r²SCAN+D3(BJ) run on CuCa2O2Br2 (I4/mmm), sheet, 2 layers finished: energy of cleavage = 0.33 J m⁻²
PBE+D3(BJ) run on HfSTe (P3m1), sheet, 3 layers finished: energy of cleavage = 0.45 J m⁻²